Au$_4$Ag$_4$Ge (I4/mmm, No. 139), constrained to the Au$_4$Ag$_4$Sn lattice | OFR2 | theoretical band-gap energy 0.00 eV
Cs$_2$PtBi$_2$ (Cmcm, No. 63) | DFT (r2SCAN) | compression modulus 14 GPa
HgZn$_4$SeTe$_4$ (Cm, No. 8), at a pressure of 1.5 GPa | DFT (PBEsol) | average electron effective mass 0.06 m_e
Mg$_2$Zn$_2$STe$_3$ (R3m, No. 160) | r2SCAN+D4 | theoretical lowest direct bandgap 0.921 eV